Calculated properties

compound; symmetry; system; theory; remark; lattice thermal conductivity at 200 K [W/(m K)]; lattice thermal conductivity at 400 K [W/(m K)]; lattice thermal conductivity at 600 K [W/(m K)]
GaAs; -; point defect Re_Ga, neutral, 1e20 defects/cm³; r2SCAN + T-matrix and Boltzmann transport; this method missed its lab check; 42.4; 23.1; 15.7
bixbyite In2O3; Ia-3; point defect Pd_In, S6-symmetric In site, charge +1, no free-carrier scattering, 1e20 defects/cm³; r2SCAN + T-matrix and Boltzmann transport; "this method missed its lab check on dopants that give free carriers; the defect's scattering is probably a little low"; 21.4; 9.31; 6.20
monoclinic HfO2; -; point defect H_O, threefold O site, charge +1, no free-carrier scattering, 1e20 defects/cm³, averaged over directions; PBEsol (partly with r2SCAN force constants) + T-matrix and Boltzmann transport; "the same calculation in r2SCAN missed its lab check on dopants that give free carriers; the defect's scattering is probably a little low; the host's anharmonic force constants fit less well than usual"; 19.3; 9.01; 6.10
ZnO; -; point defect Li_Zn, charge -1, no free-carrier scattering, 1e20 defects/cm³, averaged over directions; r2SCAN + T-matrix and Boltzmann transport; "this method missed its lab check on dopants that give free carriers; the defect's scattering is probably a little low"; 61.6; 28.4; 17.9
AlN; -; point defect Ru_Al, charge +1, no free-carrier scattering, 1e20 defects/cm³, averaged over directions; HSE06 (partly with r2SCAN force constants) + T-matrix and Boltzmann transport; "the same calculation in r2SCAN missed its lab check on dopants that give free carriers; the defect's scattering is probably a little low; from a small supercell, whose images affect the defect strongly"; 179; 105; 76.0
3C-SiC; -; point defect Cl_C, charge +3, no free-carrier scattering, 1e20 defects/cm³; PBEsol (partly with r2SCAN force constants) + T-matrix and Boltzmann transport; "the same calculation in r2SCAN missed its lab check on dopants that give free carriers; the defect's scattering is probably a little low; may not be converged in the phonon mesh; from a small supercell, whose images affect the defect strongly"; 369; 177; 123
InAs; -; point defect Zn_In, charge -1, no free-carrier scattering, 1e20 defects/cm³; HSE06 (partly with r2SCAN force constants) + T-matrix and Boltzmann transport; "the same calculation in r2SCAN missed its lab check on dopants that give free carriers; the defect's scattering is probably a little low; the change in the bonds probably reaches beyond the atoms calculated"; 36.3; 17.1; 10.6
cubic BP; -; point defect As_B, neutral, 1e20 defects/cm³; HSE06 (partly with r2SCAN force constants) + T-matrix and Boltzmann transport; "the same calculation in r2SCAN missed its lab check; rough, as its electronic state depends on the k-points; the force constants are rough"; 213; 117; 87.7
monoclinic ZrO2; P21/c; point defect Mg_Zr, charge -2, no free-carrier scattering, 1e20 defects/cm³, averaged over directions; HSE06 (partly with r2SCAN force constants) + T-matrix and Boltzmann transport; "the same calculation in r2SCAN missed its lab check on dopants that give free carriers; the defect's scattering is probably a little low; the host's anharmonic force constants fit less well than usual"; 14.2; 7.38; 5.26
zinc-blende boron nitride; -; Zn-on-B substitution, defect charge -1, concentration 1e20 cm⁻³, carrier-phonon scattering not included; PBEsol (partly with r2SCAN force constants) + T-matrix and Boltzmann transport; "the same calculation in r2SCAN missed its lab check on dopants that give free carriers; the defect's scattering is probably a little low"; 532; 315; 265
AlAs; -; point defect Ta_Al, neutral, 2 unpaired electrons, 1e20 defects/cm³; r2SCAN + T-matrix and Boltzmann transport; "this method missed its lab check; leaves out scattering by the defect's spin or reorientation"; 40.6; 25.2; 18.6
zinc-blende GeSi; F-43m; Hf on Si's site, ordered model, neutral, 1e20 defects/cm³; HSE06 (partly with r2SCAN force constants) + T-matrix and Boltzmann transport; "the same calculation in r2SCAN missed its lab check; from a small supercell, whose images affect the defect strongly; the real, disordered material conducts heat much less well"; 42.7; 26.5; 20.6
MgO; Fm-3m; interstitial Al, charge +3, no free-carrier scattering, 1e20 defects/cm³; r2SCAN + T-matrix and Boltzmann transport; "this method missed its lab check on dopants that give free carriers; the defect's scattering is probably a little low"; 42.8; 25.4; 18.0
ZnInGaO4; R3m; point defect Si_Zn, ordered model, charge +2, no free-carrier scattering, 1e20 defects/cm³, averaged over directions; PBEsol (partly with r2SCAN force constants) + T-matrix and Boltzmann transport; "the same calculation in r2SCAN missed its lab check on dopants that give free carriers; the defect's scattering is probably a little low; the real, disordered material conducts heat much less well"; 26.8; 12.9; 8.53
cubic BAs; F-43m; Cr on B's site, charge +1, 2 unpaired electrons, no free-carrier scattering, 1e20 defects/cm³; HSE06 (partly with r2SCAN force constants) + T-matrix and Boltzmann transport; "the same calculation in r2SCAN missed its lab check on dopants that give free carriers; leaves out scattering by the defect's spin or reorientation; from a small supercell, whose images affect the defect strongly"; 159; 107; 88.0
corundum (Al2O3); -; point defect Ga_Al, neutral, 1e20 defects/cm³, averaged over directions; HSE06 (partly with r2SCAN force constants) + T-matrix and Boltzmann transport; the same calculation in r2SCAN missed its lab check; 55.9; 23.1; 15.2